First-principles data

With r2SCAN, we obtain for a P_Si substituent at a Si dangling-bond site with three N back-bonds near the Si3N4/polar-GaN interfaces (Si3N4/GaN interface #2 (N-polar, (000-1)), 5.1 Å on the amorphous Si3N4 side) (remark: one site in one model; not checked against measurements) a passivation reaction energy (negative if exothermic) exchanging atoms with black P and Si (Fermi level at mid-gap of GaN) of -0.05 eV.